First-principles data

According to r2SCAN meta-GGA, Be2 H6 Yb1 (P-1) has a closest Be–H contact distance of 1.40 Å and a closest Yb–H contact distance of 2.22 Å.

At the r2SCAN+rVV10 level, HgZn2In2Cl6 (P-1) shows a mean Bader effective charge QB of Hg of 0.00 e, a mean Bader effective charge QB of Zn of 1.18 e, a mean Bader effective charge QB of In of 0.79 e and a mean Bader effective charge QB of Cl of -0.65 e.

According to r2SCAN shifted to the HSE06 gap, Li2SrSiSe4 (I-42m) has a refractive index perpendicular to the c axis at 589 nm of 2.36 and a refractive index n in the crystallographic c direction at λ = 589 nm of 2.33.

At the r2SCAN meta-GGA level, Pd3PtCu3 (R-3) shows a Cu NQCC (absolute value) of 7.96 MHz and a highest NQR transition frequency for Cu of 4.10 MHz.

At the r2SCAN meta-GGA level, Cr1 K1 Na1 O4 (P3m1) shows an effective mass of electrons in the (001) plane of 6.7 m_e and an electron effective mass along [001] of 19 m_e.

At the r2SCAN meta-GGA level, P2 Ti1 V1 (P-3m1) shows a DOS at the Fermi level of 0.55 per eV per atom.

According to r2SCAN meta-GGA, Mg7Ni2Cu2 (C2/m) has a L* (CIELAB colour) of 88, a CIELAB a* of -1, a yellowness (b*) of 3 and a colour coordinate C* (CIELAB) of 3.

At the r2SCAN+rVV10 level, Rb3 Sc2 Te6 Ti1 (C2/m) shows an occupied Te 5s band center relative to the valence band maximum of -10.75 eV, a Te 5p electron count per atom (filled states) of 4.9 and an occupied Te 5p band center relative to the valence band maximum of -2.38 eV.

According to r2SCAN meta-GGA, La2 Mg1 Ni2 (Immm) has a Mg NQCC (absolute value) of 9.89 MHz, a highest NQR transition frequency for Mg of 2.95 MHz, a main component Vzz of the EFG tensor at Ni of 3.89 ×10²¹ V/m², a Ni quadrupolar asymmetry parameter ηQ of 0.00, a Ni NQCC (absolute value) of 15.2 MHz and a highest NQR transition frequency for Ni of 7.61 MHz.

According to r2SCAN meta-GGA, Mo4 Nb5 Ti2 (C2/m) has a mean Bader effective charge QB of Ti of 1.09 e, a mean Bader effective charge QB of Nb of 0.25 e and a mean Bader effective charge QB of Mo of -0.85 e.

At the r2SCAN meta-GGA level, Co1 Mn3 (Immm) shows a reflectance (λ = 450 nm) of 54 %, a reflectance (λ = 550 nm) of 55 %, a reflectance (λ = 633 nm) of 52 % and a reflectance (λ = 650 nm) of 51 %.

According to r2SCAN meta-GGA, Al1 Ca2 Mg5 Zn2 (P4/mbm) has an average volume per atom of 23.0 Å³ per atom.

At the r2SCAN+rVV10 level, Rb2Tl3I5 (C2/m) shows a mean Bader effective charge QB of Rb of 0.83 e, a mean Bader effective charge QB of Tl of 0.58 e and a mean Bader effective charge QB of I of -0.68 e.

At the r2SCAN+rVV10 level, Na2 Pb3 Te6 Zr1 (C2/m) shows an occupied Te 5s band center relative to the valence band maximum of -10.97 eV, a Te 5p electron count per atom (filled states) of 4.6 and an occupied Te 5p band center relative to the valence band maximum of -2.35 eV.

According to HSE06 hybrid DFT, CsZnAmTe3 (Cmcm) has a theoretical min. direct gap of 0.78 eV.

At the r2SCAN meta-GGA level, tin-119 Mössbauer spectra of Ga1 Rh1 Sn3 (C2/m) shows a mean isomer shift δ with respect to CaSnO₃ or SnO₂ of 2.32 mm/s.

At the r2SCAN with spin–orbit coupling level, ZnMn3O7 (R-3) shows a MAE per unit volume of 0.30 MJ/m³, a magnetic anisotropy energy (MAE) of 0.072 meV per magnetic atom, an anisotropy field Ba of 0.83 T, a hardness parameter κ of 0.68, a theoretical maximum energy product of 158 kJ/m³ and a magnetization due to electron spin of 0.89 T.

According to r2SCAN+U, O14 Si4 V2 Zn3 (C2/c) has a mh* along c of 2.4 m_e.

According to r2SCAN meta-GGA, RhZnGa (C2/m) has a main component Vzz of the EFG tensor at Rh of 1.37 ×10²¹ V/m², a Rh quadrupolar asymmetry parameter ηQ of 0.52, a main component Vzz of the EFG tensor at Zn of -1.31 ×10²¹ V/m², a Zn quadrupolar asymmetry parameter ηQ of 0.43, a Zn NQCC (absolute value) of 3.86 MHz and a highest NQR transition frequency for Zn of 1.12 MHz.

According to r2SCAN meta-GGA, O4 Rh1 Sb1 (I4₁md) has an effective mass of electrons in the (001) plane of 0.42 m_e and an electron effective mass along [001] of 0.68 m_e.

According to r2SCAN+rVV10, Mn2SnSe4 (Pnma) has a maximum spin moment within an atomic sphere of 4.37 μ_B, an average spin splitting in the highest 1 eV of occupied states of 0.028 eV, an average spin splitting in the lowest 1 eV of unoccupied states of 0.023 eV and a min E(other magnetic orders) − min E(altermagnetic orders) of 4.4 meV per magnetic atom.

At the r2SCAN meta-GGA level, Au5 Fe1 Pd6 (Cmmm) shows a theoretical bandgap of 0.00 eV.

According to r2SCAN meta-GGA, Al7 Ni2 Sc3 (R-3m) has a plasma frequency of 4.10 eV, an rms Fermi velocity ⟨v_F²⟩^(1/2) of 4.76 ×10⁵ m/s, a ρλ of 14.6 ×10⁻¹⁶ Ω m², a lowest free-carrier plasma energy of 2.94 eV, a largest principal plasma frequency of 4.57 eV and a product of bulk resistivity and mean free path (ρ0λ) along the optimal axis of 11.8 ×10⁻¹⁶ Ω m².

At the r2SCAN meta-GGA level, Ge3 Lu1 Ni1 (Cmmm) shows a closest Ni–Ge contact distance of 2.25 Å and a closest Lu–Ge contact distance of 3.03 Å.

According to r2SCAN+rVV10, C9H17Cl4N3O5Pt (P-1) has a N 2p electron count per atom (filled states) of 3.2, an occupied N 2p band center relative to the valence band maximum of -6.14 eV, a H 1s electron count per atom (filled states) of 0.6, an occupied H 1s band center relative to the valence band maximum of -5.79 eV, a Pt 5d electron count per atom (filled states) of 8.0 and an occupied Pt 5d band center relative to the valence band maximum of -3.35 eV.

According to r2SCAN meta-GGA, In1 Rh2 Y2 (C2/c) has a spectral width of the hyperbolic regime of 0.00 eV and an average interband ε₂ between 800 and 2500 nm of 37.

At the r2SCAN+U shifted to the HSE06 gap level, ordered inverse spinel Mg₂MnO₄ shows a n∞ of 2.03, an ε_inf of 4.12, an optical constant n at 589 nm of 2.10, a long-wavelength birefringence of 0.019, a Δn at 589 nm of 0.023 and an Abbe no. of 20.

According to r2SCAN+U shifted to the HSE06 gap, Ni3B7O13Cl (F-43c) has a n∞ of 1.76, an ε_inf of 3.11, an optical constant n at 589 nm of 1.79, an Abbe no. of 49, an optical absorption edge at 1 μm⁻¹ (direct transitions only) of 4.67 eV and a theoretical absorption onset relative to the band gap of 0.03 eV.

According to r2SCAN meta-GGA, Y4InSn3 (Pmm2) has an Y 4d electron count per atom (filled states) of 2.1, an occupied Y 4d band center relative to the Fermi level of -1.76 eV, an In 5s electron count per atom (filled states) of 1.2, an occupied In 5s band center relative to the Fermi level of -5.67 eV, an In 5p electron count per atom (filled states) of 2.4 and an occupied In 5p band center relative to the Fermi level of -2.04 eV.

At the r2SCAN+rVV10 level, NaAlTeS (Cc) shows an Al 3p electron count per atom (filled states) of 1.7, a Te 5s electron count per atom (filled states) of 1.7, an occupied Te 5s band center relative to the valence band maximum of -10.07 eV, a Te 5p electron count per atom (filled states) of 4.7, an occupied Te 5p band center relative to the valence band maximum of -1.29 eV and a S 3p electron count per atom (filled states) of 4.9.

According to r2SCAN+rVV10, Cr1 S5 Se1 Ta2 (Cm) has an average Bader volume of Cr of 9.9 Å3, an average Bader volume of Ta of 12.4 Å3, an average Bader volume of Se of 25.2 Å3 and an average Bader volume of S of 23.2 Å3.

At the r2SCAN meta-GGA level, Ge1 Hf2 Ni6 (P-3m1) shows an imaginary part of the interband dielectric function at 0.5 eV of 87, an imaginary part of the interband dielectric function at 0.75 eV of 49, an imaginary part of the interband dielectric function at 1 eV of 43, an imaginary part of the interband dielectric function at 1.25 eV of 33, an imaginary part of the interband dielectric function at 1.5 eV of 32 and an imaginary part of the interband dielectric function at 2 eV of 25.